Q: What does r2SCAN give for diffusion of the Ti self-interstitial along the (131) twin boundary in C54 TiSi2 (with a the shortest axis and c the longest) (remark: not checked against measurements)?
A: The point-defect segregation energy from bulk TiSi2 (negative if exothermic) is -0.96 eV.